First-principles data

## Al$_{2}$Ga$_{2}$P$_{3}$Sb (P3m1, #156), neutral Sb monovacancy, supercell size: 32 atoms, reference: pure elements
r2SCAN+D4 results
remark: doubtful
formation energy E$_{f}$: 2.21 eV

## AlFeMnMo (P4mm, #99), vanadium incorporated on the Mn sublattice, 1 in every 8 substituted
r²SCAN results
N(E) within ~0.4 eV of E$_{F}$: 0.534 states/eV per atom

## ScInN2 (Pmc21), (010) surface, 18.3 Å film
PET-OMAD-S (machine-learned potential) results
surface energy per unit area: 1.37 J/m2

## Mg$_{2}$ScZn (P4mm, #99), Cd incorporated on the Zn sublattice, 1 in every 8 substituted
HSE results
N(E) within ~0.4 eV of E$_{F}$: 0.493 states/eV per atom

## Er$_{2}$Mg (I4/mmm, #139)
GGA-PBEsol results
N(E) within ~0.2 eV of E$_{F}$: 4.297 states/eV per atom
Fermi velocity averaged over the Fermi surface: 0.598 10⁵ m/s
spin polarisation of the electronic states near the Fermi level: -80.60 %
maximum local spin moment: 2.381 μB

## MgSc$_{3}$Se$_{8}$Y$_{3}$ (R$\bar{3}$m, #166), neutral Y monovacancy, supercell size: 30 atoms, reference: pure elements
r2SCAN+D3(BJ)-ATM results
formation energy E$_{f}$: 1.86 eV

## Cu$_{3}$PtZn$_{4}$ (Pmma, #51), neutral Zn monovacancy (site 1 of 2), supercell size: 32 atoms, reference: pure elements
GGA-PBEsol results
formation energy E$_{f}$: 1.38 eV

## Sb4SiSe4S4 (Imm2)
MS2 results
median energy of optical excitations: 3.550 eV
mixing energy relative to Sb$_{4}$SiSe$_{8}$ and Sb$_{4}$SiS$_{8}$ in the F$\bar{4}$3m structure: 4.077 meV per atom